Task: estimate the PET-MAD-S 1.6 (machine-learned potential) result for a neutral germanium vacancy in ordered Si₀.₅Ge₀.₂₅Sn₀.₂₅ [P-4m2] (relative to the pure elements, supercell of 32 atoms).
Answer: defect formation enthalpy ΔHf 3.45 eV

Q: What does LAK give for a neutral Ge interstitial in SiGe [Iba2] (32-atom cell, Si-rich) (remark: doubtful: it includes the strain energy of another functional's geometry)?
A: The defect formation enthalpy ΔHf is 3.75 eV.

Task: estimate the SevenNet-0 (machine-learned potential) result for a neutral Cu interstitial in MgZnO2 [P3m1] (36-atom cell, from the pure elements).
Answer: defect formation enthalpy ΔHf 3.64 eV

Q: What does DFT-PBEsol give for a neutral Si vacancy (4-fold site) in SrAuSi3 [I4mm] (under +0.75% of biaxial strain in the (001) plane (on the ordered crystal's own axes), 25-atom cell, from the pure elements)?
A: The defect formation enthalpy ΔHf is 0.75 eV.